- SnAg₂CoTe₄ (I-42m, #121): PBEsol+SOC (remark: not the ground state) calculated band gap 0.00 eV